Simulation summary

| Crystal | Symmetry | Case | Theory | Remark | Photon energy at which the absorption coefficient reaches 1 μm⁻¹ [eV] |
|---|---|---|---|---|---|
| lithium magnesium telluride Li6MgTe4 | Cmcm | gap: HSE06, wavelength: 589, thickness: 500 | r²SCAN+rVV10 with independent particles and HSE06's gap, where absorption reaches 1 per μm | 0.51 eV above the gap | 3.75 |
| TlZnScSe3 | R3m | gap: HSE06, wavelength: 589, thickness: 500 | r²SCAN with independent particles and HSE06's gap, where absorption reaches 1 per μm | by direct transitions alone, 0.74 eV above the indirect gap | 2.31 |
| iron gallium aluminum selenide FeGaAlSe4 | I-4 | gap: HSE06, wavelength: 589, thickness: 500 | r²SCAN with independent particles and HSE06's gap, where absorption reaches 1 per μm | by direct transitions alone, 0.16 eV above the indirect gap | 2.79 |
| α-Li2O | - | gap: HSE06, wavelength: 355, thickness: 500 | r²SCAN with independent particles and HSE06's gap, where absorption reaches 1 per μm | by direct transitions alone, 0.51 eV above the indirect gap | 7.16 |
| MgBe2P2O8 | C2/c | gap: HSE06, wavelength: 589, thickness: 500 | r²SCAN with independent particles and HSE06's gap, where absorption reaches 1 per μm | by direct transitions alone, 0.60 eV above the indirect gap | 8.30 |
| calcium tungsten oxide Ca3WO6 | R3 | gap: HSE06, wavelength: 589, thickness: 500 | r²SCAN with independent particles and HSE06's gap, where absorption reaches 1 per μm | by direct transitions alone, 0.07 eV above the indirect gap | 5.17 |
| Ti2Pb6SrBa7O24 | R32 | gap: HSE06, wavelength: 589, thickness: 500 | r²SCAN with independent particles and HSE06's gap, where absorption reaches 1 per μm | 0.37 eV above the gap | 2.28 |
| Mg2Rb2SbAs | P4mm | gap: HSE06, wavelength: 589, thickness: 500 | r²SCAN with independent particles and HSE06's gap, where absorption reaches 1 per μm | by direct transitions alone, 0.13 eV above the indirect gap | 1.74 |
| Ca2BN2H | Pnma | gap: HSE06, wavelength: 589, thickness: 500 | r²SCAN with independent particles and HSE06's gap, where absorption reaches 1 per μm | by direct transitions alone, 0.79 eV above the indirect gap | 4.58 |
| TiK4SiAs4 | I222 | gap: HSE06, wavelength: 589, thickness: 500 | r²SCAN with independent particles and HSE06's gap, where absorption reaches 1 per μm | 0.41 eV above the gap | 1.86 |
| ordered Mg0.5Zn0.5O | I41/amd | gap: G0W0, wavelength: 589, thickness: 500 | r²SCAN with independent particles and G0W0's gap, where absorption reaches 1 per μm | by direct transitions alone, 1.18 eV above the indirect gap | 5.63 |
| rubidium gadolinium scandium oxide Rb2GdScO4 | P-31m | gap: HSE06, wavelength: 589, thickness: 500 | r²SCAN+rVV10 with independent particles and HSE06's gap, where absorption reaches 1 per μm | 0.36 eV above the gap | 5.39 |
| ZnSCl2 | C2 | gap: HSE06, wavelength: 589, thickness: 500 | r²SCAN with independent particles and HSE06's gap, where absorption reaches 1 per μm | by direct transitions alone, 0.29 eV above the indirect gap | 4.22 |
| silver aluminum tin telluride AgAl27Sn14Te14 | P1 | gap: own, wavelength: 1310, thickness: 500 | r²SCAN with independent particles and HSEsol's gap, where absorption reaches 1 per μm | by direct transitions alone, 0.11 eV above the indirect gap | 0.89 |
| rubidium magnesium antimonide RbMgSb | P4/nmm | gap: HSE06, wavelength: 589, thickness: 500 | r²SCAN with independent particles and HSE06's gap, where absorption reaches 1 per μm | by direct transitions alone, 0.33 eV above the indirect gap | 1.96 |
| Bi12In19IrO48 | R-3 | gap: own, wavelength: 589, thickness: 500 | r²SCAN with independent particles and r²SCANh's gap, where absorption reaches 1 per μm | - | 2.50 |
| GaTe | R3m | gap: HSE06, wavelength: 589, thickness: 500 | r²SCAN with independent particles and HSE06's gap, where absorption reaches 1 per μm | by direct transitions alone, 0.79 eV above the indirect gap | 2.07 |
| dysprosium indium selenide Dy3InSe6 | Pnnm | gap: HSE06, wavelength: 589, thickness: 500 | r²SCAN with independent particles and HSE06's gap, where absorption reaches 1 per μm | 0.43 eV above the gap | 1.81 |
| Mg11As4Se5 | I-4m2 | gap: HSE06, wavelength: 589, thickness: 500 | r²SCAN with independent particles and HSE06's gap, where absorption reaches 1 per μm | - | 2.46 |
| calcium magnesium bismuth iodide CaMgBiI | P-3m1 | gap: HSE06, wavelength: 589, thickness: 500 | r²SCAN+rVV10 with independent particles and HSE06's gap, where absorption reaches 1 per μm | by direct transitions alone, 0.36 eV above the indirect gap | 2.27 |
| PbCu12Zn6Ge5S24 | C2 | gap: own, wavelength: 589, thickness: 500 | r²SCAN with independent particles and r²SCANh's gap, where absorption reaches 1 per μm | - | 1.07 |
| LiSiB6 | Cmce | gap: HSE06, wavelength: 589, thickness: 500 | r²SCAN with independent particles and HSE06's gap, where absorption reaches 1 per μm | by direct transitions alone, 0.54 eV above the indirect gap | 2.89 |
| Li2Ni23O24 | P2/m | gap: HSE06, wavelength: 589, thickness: 500 | r²SCAN+U with independent particles and HSE06's gap, where absorption reaches 1 per μm | by direct transitions alone, 0.47 eV above the indirect gap | 4.87 |
| potassium neodymium copper sulfide KNd2CuS4 | Cmcm | gap: HSE06, wavelength: 589, thickness: 500 | r²SCAN with independent particles and HSE06's gap, where absorption reaches 1 per μm | by direct transitions alone, 0.54 eV above the indirect gap | 2.34 |
| ZrAgRbSeS2 | P21/m | gap: HSE06, wavelength: 589, thickness: 500 | r²SCAN with independent particles and HSE06's gap, where absorption reaches 1 per μm | by direct transitions alone, 0.91 eV above the indirect gap | 2.05 |
| In3AlO6 | R-3 | gap: HSE06, wavelength: 589, thickness: 500 | r²SCAN with independent particles and HSE06's gap, where absorption reaches 1 per μm | by direct transitions alone, 0.54 eV above the indirect gap | 3.87 |